Within PET-OMat-S (machine-learned potential), In2MgP2 (R-3m) is found to have a volume of 23.4 Å³/atom.